formula; symmetry; case; method; result
Er2Mn3Co4B6; R-3m; -; r2SCAN meta-GGA; "density 7.84 g/cm³; energy above competing phases 188 meV/atom; states at Fermi level 0.23 per eV per atom"
copper gold oxide Cu2Au4O3; Amm2, #38; -; r2SCAN meta-GGA; "density 13.43 g/cm³; energy above competing phases 49 meV/atom; cohesive energy 3.67 eV/atom; states at Fermi level 0.31 per eV per atom"
silver antimonide Ag7Sb; P4/mmm, #123; -; r2SCAN+rVV10; "density 10.15 g/cm³; cohesive energy 3.09 eV/atom; states at Fermi level 0.279 per eV per atom"
CuNbSiSb; Cmcm, #63; -; r2SCAN meta-GGA; "density 7.66 g/cm³; energy above competing phases 62 meV/atom; cohesive energy 4.72 eV/atom; states at Fermi level 0.21 per eV per atom"
Ga2BeGeN4; I-4, #82; -; r2SCAN meta-GGA; "density 5.61 g/cm³; energy above competing phases 19 meV/atom; cohesive energy 4.75 eV/atom"
thallium titanium fluoride TlTiF5; Pnma, #62; -; r2SCAN+rVV10; "density 5.24 g/cm³; energy above competing phases -11 meV/atom; cohesive energy 4.93 eV/atom"
manganese iron carbide Mn5Fe3C4; Amm2, #38; -; r2SCAN meta-GGA; "density 7.00 g/cm³; energy above competing phases 285 meV/atom; cohesive energy 4.81 eV/atom; states at Fermi level 0.36 per eV per atom"
InGeSb; Pbcn; -; r2SCAN+rVV10; "density 5.65 g/cm³; energy above competing phases 75 meV/atom; cohesive energy 3.23 eV/atom; states at Fermi level 0.00 per eV per atom"
K2TeSe3; P21/c; -; r2SCAN+rVV10; "density 3.54 g/cm³; energy above competing phases 8 meV/atom; cohesive energy 2.90 eV/atom"
barium ruthenium oxide Ba2RuO6; Cm, #8; -; r2SCAN meta-GGA; "density 5.94 g/cm³; energy above competing phases 57 meV/atom; cohesive energy 4.92 eV/atom; states at Fermi level 0.29 per eV per atom"
Sr5As2S2; Pmc21, #26; -; r2SCAN meta-GGA; "density 3.97 g/cm³; energy above competing phases 18 meV/atom; cohesive energy 4.12 eV/atom"
silver bismuth oxide Ag2Bi2O3; P21/c, #14; -; r2SCAN+rVV10; "density 9.23 g/cm³; energy above competing phases 81 meV/atom; cohesive energy 3.73 eV/atom; states at Fermi level 0.10 per eV per atom"
ScHfFe6; P-6m2; -; r2SCAN meta-GGA; "density 8.25 g/cm³; energy above competing phases 46 meV/atom; cohesive energy 4.92 eV/atom; states at Fermi level 0.49 per eV per atom"
K2ZnO(O2); Cmc21; -; r2SCAN meta-GGA; "density 3.02 g/cm³; energy above competing phases 160 meV/atom; cohesive energy 3.12 eV/atom"
SnAlAsO4; P21/c, #14; -; r2SCAN+rVV10; "density 4.25 g/cm³; energy above competing phases 182 meV/atom; cohesive energy 5.11 eV/atom"
Sc3Si5; Fdd2; no spin; r2SCAN meta-GGA; "density 3.36 g/cm³; cohesive energy 5.05 eV/atom; states at Fermi level 0.337 per eV per atom"
CrRh3O6; Pbca; -; r2SCAN+U; "density 7.55 g/cm³; energy above competing phases 3 meV/atom"
V2Hf5Cr4Sc2Ba8As2O20; P4/mmm, #123; -; r2SCAN meta-GGA; "density 7.10 g/cm³; energy above competing phases 33 meV/atom; cohesive energy 6.22 eV/atom; states at Fermi level 0.12 per eV per atom"
aluminum tungsten oxide Al2WO5; P-1, #2; -; r2SCAN meta-GGA; "density 6.02 g/cm³; cohesive energy 6.47 eV/atom"
copper hafnium oxide CuHfO3; P21, #4; -; r2SCAN meta-GGA; "density 8.69 g/cm³; cohesive energy 6.30 eV/atom"
Zr-Mn-Be compound Zr2Mn3Be14; R-3m, #166; non-spin-polarized; r2SCAN meta-GGA; "density 4.07 g/cm³; cohesive energy 3.95 eV/atom; states at Fermi level 0.507 per eV per atom"
yttrium titanium nitride YTi4N5; P21/m, #11; -; r2SCAN meta-GGA; "density 5.57 g/cm³; energy above competing phases 89 meV/atom; cohesive energy 6.54 eV/atom; states at Fermi level 0.38 per eV per atom"
chromium ruthenium oxide CrRuO5; P1, #1; -; r2SCAN+rVV10; "density 3.97 g/cm³; energy above competing phases 52 meV/atom; cohesive energy 4.98 eV/atom"
Mo3Ni2Si3; Cmcm; -; r2SCAN meta-GGA; "density 7.82 g/cm³; energy above competing phases 93 meV/atom; cohesive energy 5.42 eV/atom; states at Fermi level 0.59 per eV per atom"
Ca3CSe; Pnma; -; r2SCAN meta-GGA; "density 2.95 g/cm³; energy above competing phases 243 meV/atom; cohesive energy 4.06 eV/atom"
Mn-Ag compound Mn3Ag; Cmcm, #63; -; r2SCAN meta-GGA; "density 7.16 g/cm³; cohesive energy 3.06 eV/atom; states at Fermi level 0.58 per eV per atom"
copper cobalt tin sulfide Cu2Co3SnS8; R-3m, #166; -; r2SCAN+rVV10; "density 4.97 g/cm³; cohesive energy 4.17 eV/atom; states at Fermi level 0.465 per eV per atom"
MgSi2Se5; P21, #4; -; r2SCAN+rVV10; "density 3.93 g/cm³; energy above competing phases 37 meV/atom; cohesive energy 3.84 eV/atom"
Zr2RuO6; Pca21; -; r2SCAN meta-GGA; "density 6.26 g/cm³; cohesive energy 6.69 eV/atom"
NiPd3; Pm-3m; -; r2SCAN meta-GGA; "density 11.20 g/cm³; energy above competing phases 51 meV/atom; cohesive energy 4.21 eV/atom; states at Fermi level 1.29 per eV per atom"
Cu2VS2; P-1; -; r2SCAN+rVV10; "density 5.35 g/cm³; energy above competing phases 125 meV/atom; cohesive energy 4.49 eV/atom; states at Fermi level 0.23 per eV per atom"
strontium niobium oxide SrNb2O5; P4/mmm, #123; -; r2SCAN meta-GGA; "density 5.42 g/cm³; energy above competing phases 43 meV/atom; cohesive energy 6.59 eV/atom; states at Fermi level 0.16 per eV per atom"